Simulation summary

Q: What does PBEsol give for YRuO3 [Pnma]?
A: The polycrystalline P-wave velocity is 6.496 km/s, the S-wave velocity of the polycrystalline material is 3.098 km/s and the θD from the mean sound velocity is 464.2 K.

Q: What does PBEsol give for Nb4NiPdS8 [#2]?
A: The polycrystalline P-wave velocity is 5.613 km/s, the S-wave velocity of the polycrystalline material is 2.984 km/s and the θD from the mean sound velocity is 391.0 K.

Q: What does PBEsol give for InPd4Bi2Sb [Imm2]?
A: The polycrystalline P-wave velocity is 3.688 km/s, the S-wave velocity of the polycrystalline material is 1.570 km/s and the θD from the mean sound velocity is 191.7 K.

Q: What does PET-OMat-S (machine-learned potential) give for Pd2Si [#225]?
A: The polycrystalline P-wave velocity is 4.894 km/s, the S-wave velocity of the polycrystalline material is 2.037 km/s and the θD from the mean sound velocity is 274.3 K.
In experiments on Pd2Si (P-62m), the Debye temperature is 337 K (calorimetric, low-temperature specific heat).

Task: estimate the PBEsol result for Cs2Ru4AsP3 [#38].
Answer: polycrystalline P-wave velocity 3.822 km/s, S-wave velocity of the polycrystalline material 2.220 km/s and θD from the mean sound velocity 259.8 K

Q: What does r2SCAN give for WS3 [#221]?
A: The polycrystalline P-wave velocity is 5.947 km/s, the S-wave velocity of the polycrystalline material is 3.133 km/s and the θD from the mean sound velocity is 355.2 K.

Q: What does r2SCAN give for CaY2O4 [Fd-3m]?
A: The polycrystalline P-wave velocity is 6.637 km/s, the S-wave velocity of the polycrystalline material is 3.421 km/s and the θD from the mean sound velocity is 454.5 K.

Q: What does PBEsol give for W2Mo8AlNi [#2]?
A: The polycrystalline P-wave velocity is 5.924 km/s, the S-wave velocity of the polycrystalline material is 3.036 km/s and the θD from the mean sound velocity is 410.7 K.

Task: estimate the PET-OMat-S (machine-learned potential) result for In2AlGa5B2P10 [#8].
Answer: polycrystalline P-wave velocity 5.945 km/s, S-wave velocity of the polycrystalline material 3.376 km/s and θD from the mean sound velocity 411.6 K

Q: What does PBEsol give for Mn6Co5Ga [#65]?
A: The polycrystalline P-wave velocity is 6.460 km/s, the S-wave velocity of the polycrystalline material is 3.591 km/s and the θD from the mean sound velocity is 528.1 K.

Task: estimate the MACE-MPA-0 (machine-learned potential) result for Ba3GeO [#221].
Answer: polycrystalline P-wave velocity 3.649 km/s, S-wave velocity of the polycrystalline material 2.039 km/s and θD from the mean sound velocity 214.1 K

Task: estimate the PBEsol result for Be2AlGaSi2N6 [#1].
Answer: polycrystalline P-wave velocity 10.30 km/s, S-wave velocity of the polycrystalline material 6.145 km/s and θD from the mean sound velocity 967.6 K